Simulation summary

When tetragonal bismuth oxybromide (P4/nmm, No. 129) is calculated with r2SCAN+D4, the hole mass (harmonic mean over directions) is 0.994 m_e.
When In₂AlN₃ (P3m1, No. 156) (-1% biaxial strain in the (0001) plane) is calculated with AM05, the hole mass (harmonic mean over directions) is 0.206 m_e.
When HgZn₃Se₂Te₂ (Pm, No. 6) is calculated with r2SCAN meta-GGA (remark: doubtful), the hole mass (harmonic mean over directions) is 0.473 m_e.
When Ba₂LaNbO₆ (C2/m, No. 12) (-3.6% biaxial strain in the (001) plane) is calculated with DFT (PBEsol), the hole mass (harmonic mean over directions) is 1.997 m_e, the energy relative to the unstrained cell is 22.74 meV/atom and the mean in-plane stress, positive in tension is -6.571 GPa.